α-cristobalite SiO2(101) with a single-silanol density of 4.9 nm⁻², band of the symmetric C-H stretch of CH3 bonded to Si (3 modes per cell) at the reacting site after the step Hf-O-H* + SiMe3(NMe2) → Hf-O-SiMe3* + HNMe2 (earlier: HfCl4 binds at O-H and loses Cl as HCl, then H2O replaces the grafted group's Cl with OH, releasing HCl (three times)), cell covering 1.6 square nanometres / rev-vdW-DF2 (remark: another conformer than in r2SCAN+rVV10; the product may have lower forms) / mean length of the bonds involved in the stretch: 1.103 Å